DFT results

DFT (LDA) gives the (001) surface of HfOS (space group P213) (5.6 Å film) a surface energy of 1.64 J/m2.
DFT-PBE gives the CsCl-type AlRu (110) surface (6.4 Å slab) a surface energy of 2.23 J/m2.
DFT (LDA) gives the (100) surface of TiSi (space group Cmmm) (7.2 Å film) (remark: doubtful: it includes the strain energy of another functional's geometry) a surface energy of 1.97 J/m2.
DFT-PBEsol gives the Al3As3Ga2P2 (11-20) surface (space group R3m, rhombohedral) (7.9 Å slab) a surface energy of 0.80 J/m2.
PET-OMat-S+D3(BJ) (machine-learned potential) predicts that the AsGa3P2 (11-20) surface (space group P3m1, trigonal) (3.9 Å slab) has a surface energy of 0.77 J/m2.
PET-OMat-S (machine-learned potential) predicts that the C54 Ge2Ti (001) surface (space group Fddd, orthorhombic) (6.6 Å slab) has a surface energy of 1.35 J/m2.
DFT-PBE gives the BTa (001) surface (space group Fm-3m, cubic) (18.4 Å slab) a surface energy of 2.18 J/m2.
MEAM (force field) predicts that the CoFe (10-10) surface (space group R-3m, rhombohedral) (5.0 Å slab) has a surface energy of 2.27 J/m2.
DFT (r2SCAN) predicts that the Al2Ga3Sb5 (100) surface (space group Imm2, orthorhombic) (6.5 Å slab) has a surface energy of 0.63 J/m2.
MS2 predicts that the NiAs-type MgTe (10-10) surface (space group P63/mmc, hexagonal) (18.3 Å slab) (remark: doubtful: it includes the strain energy of another functional's geometry) has a surface energy of 0.51 J/m2.
PET-MAD-S 1.6+D3(BJ) (machine-learned potential) gives the (110) surface of Ba2CaMoO6 (space group Fm-3m) (12.0 Å film) a surface energy of 1.27 J/m2.
revPBE gives the zinc-blende GaSb (110) surface (11.0 Å slab) (remark: doubtful: it includes the strain energy of another functional's geometry) a surface energy of 0.40 J/m2.
PET-MAD-S 1.6 (machine-learned potential) gives the Ge2LaPd2 (100) surface (space group I4/mmm, tetragonal) (6.6 Å slab) a surface energy of 1.26 J/m2.
DFT (r2SCAN) predicts that the antifluorite Rb2S (111) surface (space group Fm-3m, cubic) (18.1 Å slab) has a surface energy of 0.18 J/m2.
DFT (LDA) predicts that the Ta (110) surface (space group Im-3m, cubic) (9.3 Å slab) (remark: doubtful: it includes the strain energy of another functional's geometry) has a surface energy of 2.65 J/m2. Experimentally, Ta (bcc, Im-3m) has a mean surface energy of 2.9 J/m² (value for 0 K).
PET-OMat-S (machine-learned potential) predicts that the Mo3W (0001) surface (space group R-3m, rhombohedral) (5.5 Å slab) has a surface energy of 3.03 J/m2.